Computed values

A neutral vacant aluminum site (VAl) in Sc₃In₂Al in No. 123 (24-atom cell, from the pure elements) was studied in LAK (remark: doubtful: it includes the strain energy of another functional's geometry), where its defect formation enthalpy ΔHf equals 2.10 eV.
Ga4Se3S in Cm was studied in r2SCAN+D4, where its calculated E_gap equals 1.56 eV.
Within HSE06, Ba₂Ti₂O₅ in No. 123 is found to have an electronic density of states near the Fermi level (within about 0.4 eV) of 0.280 states/eV per atom.
Within r2SCAN+rVV10, iron substituting for indium (FeIn) in La₃InO₆ in No. 36 (1 in 4) is found to have an energy of substitution of -0.09 eV.
A neutral vacant lanthanum site (VLa) in Ca₃La₂ in No. 166 (35-atom cell, Ca-rich) was studied in r2SCAN+SOC (remark: doubtful: it includes the strain energy of another functional's geometry), where its defect formation enthalpy ΔHf equals 1.84 eV.
CaRhN in No. 123 was studied in r2SCAN, where its ΔEf equals -0.72 eV atom⁻¹.
Within OFR2, Hf₃Ta₄C₇ in No. 2 is found to have an electronic density of states near the Fermi level (within about 0.4 eV) of 0.272 states/eV per atom.
FeNi₅Ga₂ in No. 139 was studied in r2SCAN, where its total magnetic moment per atom equals 0.61 Bohr magnetons per atom.
Within GAM, an Y₃N₂(11-20) slab in No. 166 (6.9 Å film) (remark: doubtful: it includes the strain energy of another functional's geometry) is found to have a surface energy γ of 1.27 J m⁻².
Within PBEsol, CaPdGe₂ in No. 63 is found to have a mean atomic volume of 18.7 Å^3/atom.
a BaBi₃(111) slab in No. 221 (11.7 Å film) was studied in PET-OMat-S (machine-learned potential), where its surface energy γ equals 0.24 J m⁻².
Within r2SCAN, gold substituting for silver (AuAg) (site 1 of 2) in TiAg₃Zn₁₂ in No. 123 (1 in 6) is found to have an electronic density of states near the Fermi level (within about 0.4 eV) of 0.286 states/eV per atom.
Within SG4, tin substituting for gallium (SnGa) (next to 8 Ga, 2 Mg and 2 Zn) in MgZnGa₆ in No. 123 (1 in 24) (remark: doubtful: it includes the strain energy of another functional's geometry) is found to have an energy of substitution of 0.19 eV.
A neutral Zn vacancy (site 2 of 2) in MgBeZn2Te4 in P3m1 (32-atom cell) was studied in HSE06, where its calculated maximum gap around the Fermi energy equals 2.417 eV and its calculated energy gap between occupied and unoccupied states equals 0.000 eV.
RbTlS in No. 12 was studied in r2SCAN, where its calculated maximum gap around the Fermi energy equals 1.788 eV and its calculated energy gap between occupied and unoccupied states equals 1.788 eV.
Platinum substituting for cadmium (PtCd) in stannite Cu₂CdSnS₄ (1 in 4) was studied in HISS, where its largest single-site spin moment (m_max) equals 0.874 Bohr magnetons.
A neutral Se-on-S antisite (site 4 of 4) in Hf2SnS4Se2 in P3m1 (36-atom cell, from the pure elements) was studied in HSE06+D3(BJ) (remark: doubtful: it includes the strain energy of another functional's geometry), where its defect formation enthalpy ΔHf equals 0.50 eV.
a Nb₂Mo₂CN₃(110) slab in No. 10 (10.2 Å film) was studied in PBEsol, where its calculated E_gap equals 0.00 eV.
SnGe5 in P21/m was studied in r2SCAN+rVV10, where its electronic density of states near the Fermi level (within about 0.4 eV) equals 0.044 states/eV per atom.
Within LDA, CaRhFeAs₂ in No. 22 is found to have an electronic density of states near the Fermi level (within about 0.4 eV) of 0.695 states/eV per atom.
In₄Ga₃As₄Sb₃ in No. 160 was studied in PET-OMat-S+D3(BJ) (machine-learned potential), where its C44 equals 21.05 GPa, its Poisson's ratio (Voigt–Reuss–Hill average) equals 0.295 and its calculated Vickers hardness (empirical relation) equals 3.590 GPa.
Within r2SCAN, RuAl₂ in No. 139 is found to have a ΔEf of -0.75 eV atom⁻¹.
Within r2SCAN, MgAl2O4 in I41/amd is found to have a lattice parameter a of 5.712 angstrom and a lattice parameter c of 8.077 angstrom.
an In₂GaP₂As(010) slab in No. 8 (10.2 Å film) was studied in PBEsol, where its surface energy γ equals 0.65 J m⁻².
Within PBEsol, a neutral indium self-interstitial (Inᵢ) in SrInBi₂ in No. 123 (32-atom cell, from the pure elements) is found to have a defect formation enthalpy ΔHf of 0.83 eV.
Within HSE06, a rock salt ThC(001) slab in No. 225 (13.2 Å film) is found to have an electronic density of states near the Fermi level (within about 0.2 eV) of 0.184 states/eV per atom.
A neutral tin-on-copper antisite (SnCu) in Ag₂CuSnTe₄ in No. 121 (32-atom cell) was studied in HSE06, where its electronic density of states near the Fermi level (within about 0.4 eV) equals 0.204 states/eV per atom.
Within HSE06, a neutral indium-on-aluminum antisite (InAl) (site 1 of 4) in InAl₃P₄ in No. 115 (32-atom cell) is found to have a calculated maximum gap around the Fermi energy of 2.034 eV and a calculated energy gap between occupied and unoccupied states of 2.034 eV.
A neutral nickel-on-magnesium antisite (NiMg) (site 1 of 3) in Mg₅Ni₃O₈ in No. 166 (32-atom cell, from the pure elements) was studied in r2SCAN (remark: doubtful: two programs disagree under PBEsol), where its defect formation enthalpy ΔHf equals 3.75 eV.
Within SevenNet-0 (machine-learned potential), KFeCl₃ in No. 12 is found to have a bulk modulus of 11 GPa.
a NbNi₂Al(110) slab in No. 123 (13.7 Å film) was studied in optB88-vdW, where its electron work function equals 4.27 eV.
Within GW (G₀W₀@r2SCAN), In₃P₂As in No. 119 is found to have a calculated E_gap of 0.93 eV.